Within transition-state theory on r2SCAN+rVV10, the reaction Ru(C6H6)(chd) → C12H13Ru* + H* (by C-H scission; Ru(C6H6)(chd) = (benzene)(1,3-cyclohexadiene)ruthenium) at a full inhibitor layer of butanethiol (bound by BuSH → C4H9S* + ½ H2; 5.7 per nm²) on pristine Ru(0001) (surface cell area 1.57 nm², p = 10 Pa) (remark: not checked against measurements; a surface atom is drawn up, over an unknown barrier; from a constrained structure, not a true saddle; with estimated vibrations) is found to have a log10 of the prefactor of the reaction from the adsorbed state in s⁻¹ (250 °C) of 12.9 and a log10 of the rate constant of the reaction from the adsorbed state in s⁻¹ (250 °C) of -56.0.